compound & functional & result \\
\hline
cubic CdSe (110) on CaO (100) & r²SCAN+rVV10 with HSE06 band edges & valence band offset ΔE$_{v}$ (positive if lower in CaO) 0.609 eV; conduction band offset ΔE$_{c}$ (positive if lower in CaO) -3.31 eV \\
SrN$_{2}$O$_{6}$ (100) on Cu$_{2}$WS$_{4}$ (001) & r²SCAN+rVV10 with HSE06 band edges & valence band offset ΔE$_{v}$ (positive if lower in Cu$_{2}$WS$_{4}$) -3.22 eV; conduction band offset ΔE$_{c}$ (positive if lower in Cu$_{2}$WS$_{4}$) 0.259 eV \\
AlInP$_{2}$ (112) [zincblende (110)] on NaMgF$_{3}$ (010) & r²SCAN+rVV10 with HSE06 band edges & valence band offset ΔE$_{v}$ (positive if lower in NaMgF$_{3}$) 5.45 eV; conduction band offset ΔE$_{c}$ (positive if lower in NaMgF$_{3}$) -1.98 eV \\
NiCl$_{2}$ (0001) on hexagonal MoTe$_{2}$ (0001) & r²SCAN+rVV10 with HSE06 band edges & valence band offset ΔE$_{v}$ (positive if lower in MoTe$_{2}$) -2.70 eV; conduction band offset ΔE$_{c}$ (positive if lower in MoTe$_{2}$) 0.324 eV \\